First-principles data

Crystal	Space group	Functional	Result
chromium aluminum boride (CrAlB4)	Immm	r2SCAN meta-GGA	average volume of chromium atoms by Bader partitioning 8.7 Å³; average volume of aluminum atoms by Bader partitioning 3.8 Å³; average volume of boron atoms by Bader partitioning 9.0 Å³
scandium silver nitride (Sc3AgN)	P4/mbm	r2SCAN meta-GGA	average volume of scandium atoms by Bader partitioning 11.8 Å³; average volume of silver atoms by Bader partitioning 36.0 Å³; average volume of nitrogen atoms by Bader partitioning 14.7 Å³
LiCdNbO4	Cmcm	r2SCAN meta-GGA	average volume of lithium atoms by Bader partitioning 3.3 Å³; average volume of cadmium atoms by Bader partitioning 14.1 Å³; average volume of niobium atoms by Bader partitioning 11.6 Å³; average volume of oxygen atoms by Bader partitioning 15.8 Å³
KCrMo2O8	P-3m1	r2SCAN+U	average volume of potassium atoms by Bader partitioning 19.2 Å³; average volume of chromium atoms by Bader partitioning 7.5 Å³; average volume of molybdenum atoms by Bader partitioning 11.3 Å³; average volume of oxygen atoms by Bader partitioning 17.4 Å³
lanthanum gallium germanide (La8GaGe5)	I-4	r2SCAN meta-GGA	average volume of lanthanum atoms by Bader partitioning 25.2 Å³; average volume of gallium atoms by Bader partitioning 35.1 Å³; average volume of germanium atoms by Bader partitioning 35.5 Å³
Sr2NiPt3Al4 intermetallic	P-4m2	r2SCAN meta-GGA	average volume of strontium atoms by Bader partitioning 17.6 Å³; average volume of nickel atoms by Bader partitioning 20.5 Å³; average volume of platinum atoms by Bader partitioning 34.6 Å³; average volume of aluminum atoms by Bader partitioning 8.4 Å³
ZrSiTe4	Cmc2_1	r2SCAN+rVV10	average volume of zirconium atoms by Bader partitioning 14.7 Å³; average volume of silicon atoms by Bader partitioning 17.9 Å³; average volume of tellurium atoms by Bader partitioning 35.8 Å³
KGdSe4	P4/nbm	r2SCAN+rVV10	average volume of potassium atoms by Bader partitioning 21.4 Å³; average volume of gadolinium atoms by Bader partitioning 17.0 Å³; average volume of selenium atoms by Bader partitioning 30.5 Å³